First-principles data

| Compound | System | Theory | Remark | Ground-state partial charge on Zn from Bader analysis [e] | Bader atomic charge q(Zn) in the core-hole final state, hole charge counted [e] | Difference between the highest and lowest initial-state Zn 2p3/2 shifts of like atoms [eV] |
|---|---|---|---|---|---|---|
| fluorinated w-ZnO(10-10), 11.9 F nm⁻² | surface Zn atom (bonded to 2 F and O, and to Cl of the adsorbate; 0.1 Å below the adsorbate-free surface's top heavy atom; one of 2 alike) beside reacted SiHCl3 (split into Cl2HSi (on O) and Cl (on Zn)), 0.75 nm⁻² coverage | r2SCAN on r2SCAN+rVV10 geometries | the surface is metastable, as it has a lower form; other products may be lower | 1.36 | 1.95 | 0.20 |